Computed values

Within Boltzmann equation in r2SCAN+U, with Ra's mass set to 137.3, RaCuCdF7 (P21/c) (temperature: 300, mass of: Ra, mass: 137.3) (remark: without scattering by spins) is found to have an average lattice thermal conductivity at room temperature (BTE, r2SCAN+U) with the atomic mass of one element changed of 0.92 W m⁻¹ K⁻¹, a maximum directional κ_lat at room temperature from the phonon BTE with r²SCAN+U force constants and an artificial mass for one element of 0.97 W m⁻¹ K⁻¹, a κ_lat along the lowest-conductivity axis (T = 300 K, BTE, r²SCAN+U, mass of one atomic species changed) of 0.87 W m⁻¹ K⁻¹, a r²SCAN+U Boltzmann-transport phonon thermal conductivity anisotropy factor (maximum/minimum) at room temperature with one element's atomic mass altered of 1.11, a r2SCAN+U BTE mean phonon thermal conductivity κph at room temperature with no isotope disorder and the mass of one element substituted of 0.92 W m⁻¹ K⁻¹ and an a-axis lattice thermal conductivity at room temperature (BTE, r2SCAN+U, atomic mass of one element modified) of 0.90 W m⁻¹ K⁻¹.
Within r2SCAN, Sc2Mo (P21/m) (spin-restricted) is found to have a calculated density of 4.98 g/cm3, an E_coh per atom of 4.37 eV/atom and a density of states at the Fermi level of 1.143 per eV per atom.
MgCoNi (301) (Imma) was studied in r2SCAN, where its surface energy γ equals 1.91 J/m^2.
Within r2SCAN, Y3Pt4Ge6 (P21/m) is found to have a K0 of 130 GPa.
Y2Th (R-3m) was studied in r2SCAN, where its total magnetic moment per atom equals 0.00 μ_B/atom.
Within r2SCAN, the (110) surface of La2Pd6H (Fm-3m) is found to have a work function Φ of 3.40 eV.
InAsSe (Pbam) was studied in G₀W₀@r2SCAN, where its onset of fast impact ionization (II) by conduction electrons in one-shot GW equals 5.18 eV, its onset energy of fast impact ionization for holes (G0W0) equals 4.1 eV, its hot-electron lifetime 15 eV above the conduction band edge (G0W0) equals 0.52 fs and its calculated G0W0 quasiparticle gap used in the ionisation rate calculation equals 1.43 eV.
ZrOsSi (112) (Pnma) was studied in r2SCAN, where its surface energy γ equals 2.27 J/m^2.